{"formula": "monoclinic zirconium(IV) oxide", "sg": "P2_1/c", "case": "O–Cl defect pair (O(i)–Cl(O)), most favourable atomic arrangement for each defect charge", "xc": "HSE06", "remark": "not checked against measurements", "lowest principal value of the defect elastic dipole, q = +1, Fermi energy at the valence-band maximum (expansion positive) [eV]": 3.3, "middle eigenvalue of the elastic dipole tensor, charge state +1, EF at the valence band maximum (positive for lattice expansion) [eV]": 8.8, "elastic dipole tensor, max. principal value (q = +1, EF at VBM, > 0 for expansion) [eV]": 23.0}
{"formula": "non-crystalline In–Ga–Zn oxide with [In]:[Ga]:[Zn] = 4:1:1", "case": "O atom (bonded to 3 In and 1 Zn at 2.11 to 2.19 Å), pristine, quenched model 3", "xc": "HSE06 on r2SCAN geometries", "remark": "such values missed their lab check; a learned potential made the glass", "C_Q(¹⁷O) [MHz]": 1.18}
{"formula": "gas-phase reaction GeMe(OH)3 → Ge(OH)3 + Me", "xc": "a collision-limit estimate on CCSD(T)//PBE0-D3(BJ)", "remark": "not checked against measurements", "log₁₀ of the upper-bound high-pressure-limit rate coefficient in s⁻¹ at 200 °C": -20.0, "log₁₀ of the upper-bound high-pressure-limit rate coefficient in s⁻¹ at 300 °C": -13.2, "log₁₀ of the upper-bound high-pressure-limit rate coefficient in s⁻¹ at 400 °C": -8.5}
{"formula": "free-standing (100) slab of tetragonal (P42/nmc) Hf0.5Zr0.5O2 with 10 cation layers", "case": "orientation given in the axes of a 3.6 × 3.6 × 5.2 Å cell, Hf planes alternating with Zr planes, both faces clean", "xc": "one-shot HSE06 on r2SCAN+rVV10 orbitals and geometries", "remark": "not checked against measurements", "ΔE_bulk of the parent phase relative to the m-phase (P21/c) [meV per cation]": 125.5}
{"formula": "ZrF(OH) + F⁺ + 2e⁻ channel in the electron ionization of gas-phase ZrF2(OH)", "xc": "ωB97M-V//ωB97X-D3(BJ)", "remark": "not checked against measurements; a ground state's spin is unsure", "thermochemical reaction threshold ΔE(0 K) [eV]": 24.41}
{"formula": "beta-trisilicon tetranitride", "case": "N on the Si site (NSi), charge +2, spin 1/2, about Cs symmetry, nucleus: N with 3 Si at 1.72 to 1.76 Å, 2.77 Å from the atom with the most spin, mean of 2 alike", "xc": "DD-PBE0 on HSE06 geometries", "isotropic part of the nitrogen-14 hyperfine tensor [MHz]": 6.57, "¹⁴N anisotropic hyperfine constant b (A∥ = a + 2b) [MHz]": 3.73, "¹⁴N nuclear quadrupole coupling constant [MHz]": -1.91, "Voronoi spin population of the atom [electrons]": 0.064}
{"formula": "gas-phase reaction AsH2(vinyl) → AsH3 + C2H2", "xc": "transition-state theory on r2SCAN-D4//PBE0-D3(BJ)", "remark": "not checked against measurements", "log10 of the high-pressure-limit unimolecular rate constant k∞ in s⁻¹ at 200 °C": -25.5, "log10 of the high-pressure-limit unimolecular rate constant k∞ in s⁻¹ at 300 °C": -18.7, "log10 of the high-pressure-limit unimolecular rate constant k∞ in s⁻¹ at 400 °C": -13.9}
{"formula": "SrCu2Si2", "sg": "I4/mmm", "case": "r2SCAN structure", "xc": "r2SCAN + SOC + Boltzmann transport with a constant relaxation time", "remark": "the same calculation in r2SCAN missed its lab check on Hall coefficients for a constant mean free path", "295 K ordinary Hall coeff. (low field, B along a, − for electrons, + for holes) [×10⁻¹⁰ m³/C]": 0.735, "ordinary weak-field Hall coefficient at 295 K with the field along the c axis (negative for electron-like carriers) [×10⁻¹⁰ m³/C]": -0.061, "ordinary RH at 295 K (low-field limit, directional average, negative if electron-like) [×10⁻¹⁰ m³/C]": 0.470}
{"formula": "fluorinated β-Ga2O3(010) with 11.6×10¹⁴ F/cm²", "case": "reaction Ga(HCOO)* + F* + HCOOH(g) → Ga(HCOO)2* + HF(g) at a top Ga atom (originally bonded to 3 F and 2 O), lateral cell area of 1.37 nm²", "xc": "HSE06-D3(BJ)//r2SCAN+rVV10", "remark": "not checked against measurements; the surface is metastable, as it has a lower form", "energy change on ligand uptake [eV]": -0.48}
{"formula": "[In(C3H6NO2)(H2O)4]²⁺ dissolved in water", "case": "octahedral, singlet, ligand bound by 1 amine N and 1 carboxyl O; ligand, in any protonation state: L-alaninate", "xc": "B3LYP-D4/C-PCM with no outer waters", "In–O_carboxyl bond distance [Å]": 2.143, "In–N_amine bond distance [Å]": 2.229, "shortest In–Ow bond distance [Å]": 2.210, "length of the longest indium–water bond [Å]": 2.239}
{"formula": "a-InGaZnO4", "case": "O atom (bonded to 2 In and 1 Ga; 3.68 Å from the defect) at interstitial H (charge +1; as a hydroxyl; nearest metals Zn at 2.2 Å, In at 2.6 Å, Ga at 2.7 Å, In at 2.8 Å and Ga at 2.9 Å)", "xc": "LAK on r2SCAN geometries", "remark": "such values missed their lab check; a learned potential made the glass", "C_Q(¹⁷O) [MHz]": 4.19}
{"formula": "gas-phase reaction BH3 + HF → BH2F + H2", "xc": "transition-state theory on CCSD(T)//PBE0-D3(BJ)", "remark": "not checked against measurements; the barrier from the reactants' complex may be much higher", "lg(k′/s⁻¹) at 200 °C and 100 Pa coreactant partial pressure, pseudo-first-order": -1.6, "lg(k′/s⁻¹) at 300 °C and 100 Pa coreactant partial pressure, pseudo-first-order": -0.7, "lg(k′/s⁻¹) at 400 °C and 100 Pa coreactant partial pressure, pseudo-first-order": -0.1}
{"formula": "H-passivated Si(001)-2×1", "case": "reaction SiH3CH3(g) + H* → SiH2CH3* + H2(g) (exchange with a surface group; the two bonds swap partners) at a surface Si atom, periodic cell with a 2.36 nm² cross section", "xc": "rev-vdW-DF2//r2SCAN+rVV10", "remark": "not checked against measurements", "reactant Ead (negative for exothermic adsorption) [eV]": -0.26, "energy of reaction ΔEr (reactants and products both separated) [eV]": -0.28, "reaction energy ΔE from non-interacting reactants to adsorbed products, desorption not included [eV]": -0.33, "volatile by-product desorption energy [eV]": 0.05}
{"formula": "otherwise H-covered Ge(001)-2×1, strained by −3.0% in its plane", "case": "reaction Cl* + H* → HCl(g) (recombinative desorption; both atoms leave one Ge atom) with both atoms from the first of two neighbouring top atoms that aren't dimerised (GeH-Cl and GeH-H), 2.41 nm² cell", "xc": "RPBE//r2SCAN+rVV10", "remark": "r2SCAN+rVV10 missed its lab check on barriers", "activation energy barrier (Ea) [eV]": 1.55, "barrier for the back reaction of the adsorbed products [eV]": 0.77}
{"formula": "zinc telluride", "sg": "F-43m", "case": "Mn substituting for Zn at the (111) coherent twin boundary, ortho-twin, in the 0 charge state", "xc": "HSE06 on r2SCAN geometries", "remark": "not checked against measurements", "segregation energy at the site closest to the fault plane (negative = bound) [eV]": -0.011}
{"formula": "monoclinic hafnium(IV) oxide", "case": "Au-on-Hf substitution (AuHf)", "xc": "r2SCAN", "Bader charge of the Au atom in charge state +1 [e]": 1.70, "Bader charge of the Au atom in charge state -1 [e]": 1.23, "Bader charge of the Au atom in charge state -2 [e]": 0.92, "Bader charge of the Au atom in charge state -3 [e]": 0.40}
{"formula": "gas-phase dissociation SnH3(OiPr)⁻ → SnH2(OiPr) + H⁻", "xc": "ωB97M-V//ωB97X-D3(BJ)", "remark": "not checked against measurements", "energy change on dissociation at 0 K [eV]": 2.37}
{"formula": "non-crystalline In–Ga–Zn oxide with [In]:[Ga]:[Zn] = 5:1:6", "case": "O atom (bonded to 1 In and 3 Zn; 2.55 Å from the defect) at an O vacancy holding two H (charge +2; as one H on metal and a hydroxyl; the missing O was bonded to 1 In and 3 Zn; nearest metals Zn at 1.8 Å, In at 2.0 Å, Zn at 2.4 Å, Zn at 2.4 Å and In at 3.6 Å)", "xc": "r2SCAN", "remark": "such values missed their lab check; a learned potential made the glass; includes a lasting rearrangement of the glass", "C_Q(¹⁷O) [MHz]": 3.76, "quadrupolar asymmetry parameter ηQ": 0.62}
{"formula": "added magnesium atom in densified amorphous SiO2", "case": "mean of per-cell minimum-energy sites", "xc": "PBEsol on r2SCAN geometries", "remark": "not checked against measurements; the glass is a bond-switching model", "transition level (2+/0) above Ev [eV]": 3.32}
{"formula": "Si(nPr)(OMe)3 adsorbed on bare Co(0001)", "case": "molecular adsorption, coverage 0.68 nm⁻²", "xc": "rev-vdW-DF2", "remark": "the same calculation in r2SCAN+rVV10 missed its lab check", "adsorption energy, defined as E(adsorbate/surface) − E(surface) − E(free adsorbate) [eV]": -1.18}
{"formula": "α-quartz SiO2", "sg": "P3221", "case": "P on Si's site next to interstitial O, charge 0, spin 1/2, about C2 symmetry, nucleus: Si with 4 O at 1.61 Å, 3.39 Å from the atom with the most spin", "xc": "DD-PBE0 on HSE06 geometries", "remark": "the isotropic part lacks core polarization", "Si-29 contact hyperfine constant [MHz]": 0.02, "²⁹Si dipolar hyperfine coupling T (A∥ = a_iso + 2T) [MHz]": -0.34}
{"formula": "clean Y2O3(111) slab with the bixbyite structure", "case": "reaction Y(hfac)3* + 3 H* (on O) → Y vacancy holding 3 H + Y(hfac)3(g) at a top Y atom (originally bonded to 5 O), lateral cell area of 1.94 nm²", "xc": "ωB97M-V//r2SCAN+rVV10", "remark": "not checked against measurements; a state may be metastable", "desorption energy of the volatile etch product [eV]": 6.80}
{"formula": "amorphous In-Ga-Zn oxide (In:Ga:Zn = 1:1:2)", "case": "O atom (bonded to 1 In, 1 Ga and 2 Zn; to 1 In, 1 Ga and 1 Zn without the defect; 3.56 Å from the defect) at interstitial H (charge -1; as a hydroxyl; nearest metals Zn at 2.4 Å, Zn at 2.5 Å, Zn at 2.6 Å, In at 2.8 Å and Zn at 3.1 Å)", "xc": "r2SCAN", "remark": "such values missed their lab check; a learned potential made the glass; it may ionize in a larger cell; metals trap two of the electrons, and in HSE06 such forms are almost never as stable as charge +1", "C_Q(¹⁷O) [MHz]": 1.63, "quadrupolar asymmetry parameter ηQ": 0.35}
{"formula": "InP:Cd (F-43m, N_Cd = 7.3×10²⁰ cm⁻³, 3.7% of In sites)", "case": "neutral dopants in a periodic supercell, lattice constants fixed at the undoped r2SCAN+rVV10 values, without SOC", "xc": "HSE06 on r2SCAN geometries", "remark": "this method missed its lab check", "computed change in Eg with doping (host-like valence edge to host-like conduction edge) [eV]": -0.059}